First-principles data

r2SCAN+rVV10 predicts that K2ZnSe2 (Ibam) has an atomic volume of 28.7 Å3/atom.

r²SCAN gives GaTi4Se4S4 (F-43m) a largest atomic magnetic moment of 0.52 μB, a net magnetization of 0.00 T and a lowest energy among non-FM spin configurations, referenced to FM of -8 meV per magnetic atom.

G0W0 with spin-orbit coupling predicts that Nb9VO25 (I-4) has a calculated energy gap of 3.64 eV.

r²SCAN predicts that KAg3Zn2Cl8 (Pmn2_1) has a formation energy per atom of -1.19 eV per atom.

r²SCAN gives Na2ThOs4Si4 (I4/mmm) a bulk modulus B_0 of 90 GPa.

HSE predicts that MgHfSe3 (R-3) has a calculated energy gap of 2.01 eV.

r²SCAN predicts that the (10-17) surface of Ca3Ge2S2 (R-3m) has a surface energy γ of 0.59 J m-2.

r²SCAN predicts that the (110) surface of In2Si2O7 (C2/m) has an ionisation energy of 7.58 eV.

HSE predicts that SiBAsO6 (P2_1) has a calculated energy gap of 6.75 eV.

r2SCAN+rVV10 gives SrCrF4 (I4/mcm) (remark: or more) an abs(E_v↑ − E_v↓) of 3 eV.

r²SCAN predicts that the (001) surface of BeCoAlO4 (P4122) (no spin) has a surface energy γ of 1.78 J m-2.

r²SCAN predicts that Sc2ZrTlP2S2 (R-3m) has an atomic volume of 20.8 Å3/atom.